DFT results

We ran PET-OMat-S (machine-learned potential) on ordered CuSi0.5Ge0.5AsTe (R3m) (1 + 1 superlattice) and found that its C44 is 23.05 GPa, its polycrystalline Poisson's ratio ν (Hill average) is 0.361, its longitudinal sound velocity vl (polycrystalline) is 3.911 km/s, its polycrystalline shear wave velocity is 1.823 km/s and its θD from elastic constants is 209.6 K.

When Ti6AlSn (P-6m2) (1 + 1 superlattice) is calculated with WC, the average DOS within approximately ±0.4 eV of the Fermi level is 1.139 states/eV per atom.

We ran SevenNet-0 (machine-learned potential) on Zr2CoNiGe2 (P2_1/c) (2 + 2 superlattice) and found that its Voigt–Reuss–Hill shear modulus is 42.50 GPa, its Young's modulus (Voigt–Reuss–Hill average) is 116.8 GPa, its polycrystalline Poisson's ratio ν (Hill average) is 0.374, its longitudinal sound velocity vl (polycrystalline) is 5.206 km/s, its polycrystalline shear wave velocity is 2.332 km/s and its θD from elastic constants is 312.3 K.

When Sr2Ag4ZnGe3 (P-4m2) is calculated with PET-OMAD-S (machine-learned potential), the Voigt–Reuss–Hill shear modulus is 21.65 GPa, the Young's modulus (Voigt–Reuss–Hill average) is 58.58 GPa, the C11 is 101.3 GPa, the C12 is 31.70 GPa, the C13 is 61.11 GPa and the C33 is 92.82 GPa.

We ran EAM (force field) on hcp Al (P6_3/mmc) and found that its C44 is 16.09 GPa, its polycrystalline Poisson's ratio ν (Hill average) is 0.363, its longitudinal sound velocity vl (polycrystalline) is 6.575 km/s, its polycrystalline shear wave velocity is 3.046 km/s and its θD from elastic constants is 397.4 K. In experiments on Al (Fm-3m), the transverse speed of sound is 3080 m/s (mean value) and the Debye temperature is 398 K (representative value). In experiments on Al (fcc, Fm-3m), the Poisson's ratio is 0.33. In experiments on Al (phase not stated), the longitudinal speed of sound is 6.42 km/s (rolled, isotropic).

We ran MACE-MPA-0 (machine-learned potential) on ordered Ta0.5Nb0.5RuCoPt (Pmmm) (2 + 2 superlattice) and found that its volume per atom is 14.4 Å3/atom.

When Ag2AlGaS4 (P3m1) (1 + 1 superlattice) is calculated with DD-RSH-CAM, the computed energy gap is 2.30 eV.

We ran PET-OMat-S (machine-learned potential) on MnAl2Ga (P6_3/mmc) and found that its C44 is 50.93 GPa, its highest phonon frequency at q = 0 for the cell used in the calculation is 334.4 1/cm, its polycrystalline Poisson's ratio ν (Hill average) is 0.319, its longitudinal sound velocity vl (polycrystalline) is 5.660 km/s, its polycrystalline shear wave velocity is 2.917 km/s and its θD from elastic constants is 393.4 K.

We ran PBEsol on Mg2Cd2CoCu3 (P4/mmm) (2 + 2 superlattice) and found that its compression modulus is 94 GPa.

When chalcopyrite CuGaSe2 (I-42d) is calculated with r2SCAN, the hole conductivity effective mass (directional harmonic mean) is 0.211 m_0. In experiments on it, the hole mass is 1.2 m_e.

We ran HSE06 on V2CoIrNi2Si6 (Pm) (1 + 1 superlattice) and found that its ΔHf is -0.44 eV per atom.

When CuAgSc2S4 (P2221) (2 + 2 superlattice) is calculated with MACE-MPA-0 (machine-learned potential), the ΔHf is -1.12 eV per atom.